DFT results

Formula	Symmetry	Functional	Result
Sc2ZrRu5B2	P4/mbm	r2SCAN	principal EFG component Vzz at the Sc site 1.77 ×10²¹ V/m²; EFG asymmetry parameter η at the Sc site 0.44; absolute value of the nuclear quadrupole coupling constant of scandium 9.43 MHz; highest pure quadrupole resonance frequency of scandium 1.98 MHz; principal EFG component Vzz at the Zr site -4.22 ×10²¹ V/m²; EFG asymmetry parameter η at the Zr site 0.00
Al3 Si2 Y3	Cmcm, No. 63	r2SCAN	principal EFG component Vzz at the Si site 1.70 ×10²¹ V/m²; EFG asymmetry parameter η at the Si site 0.06
Au1 Fe1 O6 Sr2	C2/m, No. 12	r2SCAN+U	principal EFG component Vzz at the Sr site -3.17 ×10²¹ V/m²; EFG asymmetry parameter η at the Sr site 0.54; absolute value of the nuclear quadrupole coupling constant of strontium 23.4 MHz; highest pure quadrupole resonance frequency of strontium 3.80 MHz; principal EFG component Vzz at the Fe site -0.73 ×10²¹ V/m²; EFG asymmetry parameter η at the Fe site 0.49
I6 K1 Nb1	F-43m, No. 216	r2SCAN+rVV10	principal EFG component Vzz at the K site 0.00 ×10²¹ V/m²; principal EFG component Vzz at the Nb site 0.00 ×10²¹ V/m²; principal EFG component Vzz at the I site 28.9 ×10²¹ V/m²; EFG asymmetry parameter η at the I site 0.28; absolute value of the nuclear quadrupole coupling constant of iodine 481 MHz; highest pure quadrupole resonance frequency of iodine 142 MHz
Sr2YCu2CoO7	Ima2	r2SCAN+U	principal EFG component Vzz at the Cu site -6.73 ×10²¹ V/m²; EFG asymmetry parameter η at the Cu site 0.03; absolute value of the nuclear quadrupole coupling constant of copper 35.8 MHz; highest pure quadrupole resonance frequency of copper 17.9 MHz; principal EFG component Vzz at the Co site -8.09 ×10²¹ V/m²; EFG asymmetry parameter η at the Co site 0.58
Ba2 H2 O34 Pd1 S10	P-1, No. 2	r2SCAN	principal EFG component Vzz at the Ba site -1.51 ×10²¹ V/m²; EFG asymmetry parameter η at the Ba site 0.68; absolute value of the nuclear quadrupole coupling constant of barium 8.64 MHz; highest pure quadrupole resonance frequency of barium 4.64 MHz; principal EFG component Vzz at the H site 2.54 ×10²¹ V/m²; EFG asymmetry parameter η at the H site 0.16
Cu1 Hf2 In1	P4/mmm, No. 123	r2SCAN	principal EFG component Vzz at the Hf site 9.76 ×10²¹ V/m²; EFG asymmetry parameter η at the Hf site 0.00; absolute value of the nuclear quadrupole coupling constant of hafnium 795 MHz; highest pure quadrupole resonance frequency of hafnium 170 MHz; principal EFG component Vzz at the Cu site -0.01 ×10²¹ V/m²; principal EFG component Vzz at the In site -10.4 ×10²¹ V/m²
In4 La3 Si1	I4/mcm, No. 140	r2SCAN	principal EFG component Vzz at the In site 6.15 ×10²¹ V/m²; EFG asymmetry parameter η at the In site 0.60; absolute value of the nuclear quadrupole coupling constant of indium 115 MHz; highest pure quadrupole resonance frequency of indium 18.6 MHz; principal EFG component Vzz at the Si site 0.29 ×10²¹ V/m²; EFG asymmetry parameter η at the Si site 0.00
Fe1 Na1 O6 Sr3	R-3c, No. 167	r2SCAN+U	principal EFG component Vzz at the Na site -2.09 ×10²¹ V/m²; EFG asymmetry parameter η at the Na site 0.00; absolute value of the nuclear quadrupole coupling constant of sodium 5.26 MHz; highest pure quadrupole resonance frequency of sodium 2.63 MHz; principal EFG component Vzz at the Sr site -8.72 ×10²¹ V/m²; EFG asymmetry parameter η at the Sr site 0.31
B2 Mg1 Ru2	P4/mbm, No. 127	r2SCAN	principal EFG component Vzz at the Mg site 0.08 ×10²¹ V/m²; EFG asymmetry parameter η at the Mg site 0.00; absolute value of the nuclear quadrupole coupling constant of magnesium 0.362 MHz; highest pure quadrupole resonance frequency of magnesium 0.109 MHz; principal EFG component Vzz at the Ru site 3.96 ×10²¹ V/m²; EFG asymmetry parameter η at the Ru site 0.09
Au2 Pd3 Sn1	Cmmm, No. 65	r2SCAN	principal EFG component Vzz at the Sn site 2.06 ×10²¹ V/m²; EFG asymmetry parameter η at the Sn site 0.34
As2 Na3 Sb1 Sr3	P-62m, No. 189	r2SCAN+rVV10	principal EFG component Vzz at the Na site -0.41 ×10²¹ V/m²; EFG asymmetry parameter η at the Na site 0.17; absolute value of the nuclear quadrupole coupling constant of sodium 1.02 MHz; highest pure quadrupole resonance frequency of sodium 0.515 MHz; principal EFG component Vzz at the Sr site 5.76 ×10²¹ V/m²; EFG asymmetry parameter η at the Sr site 0.04
Y2Ti2O7 (yttrium dititanate)	C2/m, No. 12	r2SCAN	principal EFG component Vzz at the Y site 5.83 ×10²¹ V/m²; EFG asymmetry parameter η at the Y site 0.95; principal EFG component Vzz at the Ti site 3.07 ×10²¹ V/m²; EFG asymmetry parameter η at the Ti site 0.33; absolute value of the nuclear quadrupole coupling constant of titanium 18.4 MHz; highest pure quadrupole resonance frequency of titanium 3.89 MHz
F6 K1 Mo1	Immm, No. 71	r2SCAN+U	principal EFG component Vzz at the K site -0.65 ×10²¹ V/m²; EFG asymmetry parameter η at the K site 0.33; absolute value of the nuclear quadrupole coupling constant of potassium 0.942 MHz; highest pure quadrupole resonance frequency of potassium 0.479 MHz; principal EFG component Vzz at the Mo site 17.5 ×10²¹ V/m²; EFG asymmetry parameter η at the Mo site 0.06
Ag1 Cs1 Se4	P212121, No. 19	r2SCAN+rVV10	principal EFG component Vzz at the Cs site -4.41 ×10²¹ V/m²; EFG asymmetry parameter η at the Cs site 0.60; absolute value of the nuclear quadrupole coupling constant of cesium 0.365 MHz; highest pure quadrupole resonance frequency of cesium 0.075 MHz; principal EFG component Vzz at the Ag site 6.30 ×10²¹ V/m²; EFG asymmetry parameter η at the Ag site 0.82
Ba2Ga3Te6O16F5	P4/mbm	r2SCAN	principal EFG component Vzz at the Ba site 9.20 ×10²¹ V/m²; EFG asymmetry parameter η at the Ba site 0.47; absolute value of the nuclear quadrupole coupling constant of barium 52.5 MHz; highest pure quadrupole resonance frequency of barium 27.2 MHz